Within AFQMC on cohesion (with the RPA's size correction), SbTeCl (P3m1) is found to have an AFQMC cohesive energy of 2.69 eV atom⁻¹ and a ratio of the correlation contribution to the total cohesive energy of 72 %.